Simulation summary

Calculations on Cs2SrBr4 [I4/mmm] with r²SCAN yield a net spin moment of 0.00 μB per atom.

With r²SCAN, we obtain for Hf5AlPb2 [I4/mcm] a net spin moment of 0.00 μB per atom.

Calculations on Ni2BiS [I4/mmm] with r2SCAN+rVV10 yield a net spin moment of 0.00 μB per atom.

Calculations on CrCd4In7Sn4As16 [I-4] with r2SCANh yield a net spin moment of 0.09 μB per atom.

Calculations on Ca4TeS3 [I4/mmm] with r²SCAN yield a net spin moment of 0.00 μB per atom.

With r²SCAN, we obtain for Ra2Ge [Fm-3m] a net spin moment of 0.00 μB per atom.

Calculations on LiFeGeO4 [Imma] with HSE yield a net spin moment of 0.71 μB per atom.

With HSE, we obtain for SrLa2Sc2O7 [I4/mmm] a net spin moment of 0.00 μB per atom.

Calculations on Y3Pd2Ge3 [Cmcm] with r²SCAN yield a net spin moment of 0.00 μB per atom.

With r²SCAN, we obtain for BaMg2Ag3 [Cmcm] a net spin moment of 0.00 μB per atom.

Calculations on Sc17OsMo3O36 [P1] with r²SCAN (remark: the magnetic order is undecided) yield a net spin moment of 0.02 μB per atom.

With r2SCAN+rVV10, we obtain for La3Sb2S [Fddd] a net spin moment of 0.00 μB per atom.

Calculations on CdGa2Se2S2 [C2] with r2SCAN+rVV10 yield a net spin moment of 0.00 μB per atom.

With HSEsol, we obtain for CaMg7Cd8Te4Se12 [P1] a net spin moment of 0.00 μB per atom.

Calculations on Cs2LiSbCl6 [Fm-3m] with r2SCAN+rVV10 yield a net spin moment of 0.00 μB per atom.

Calculations on Sc3ReO [Pm-3m] with r²SCAN yield a net spin moment of 0.00 μB per atom.